First-principles data

monoclinic CdGeAsSb [Cc] (at the lattice parameters of CdSnAsSb) was studied in r2SCAN, where its average nearest-neighbor distance ⟨d_NN⟩ equals 2.650 angstrom and its average distance from the Ge site to its 4 nearest neighbors equals 2.649 angstrom.